According to rev-vdW-DF2, Ti(N(CH3)2)Cl adsorbed on Si-terminated C49-TiSi2(021) (axes a < c < b) has a shortest bond from adsorbate Ti to surface Si of 2.55 Å, a shortest bond from adsorbate Ti to surface Ti of 2.87 Å, a shortest bond from adsorbate N to surface Si of 1.85 Å, a Ti-N bond length within the adsorbate of 2.16 Å, a C-N bond length within the adsorbate of 1.48 Å and a Ti-Cl bond length within the adsorbate of 2.25 Å. According to rev-vdW-DF2, the TiBr3 adsorbate on the Si termination of TiSi(210) (axis convention b < c < a) has a shortest bond from adsorbate Ti to surface Si of 2.51 Å, a shortest bond from adsorbate Ti to surface Ti of 3.15 Å, a shortest bond from adsorbate Br to surface Ti of 2.63 Å and a longest Ti-Br bond length within the adsorbate of 2.50 Å.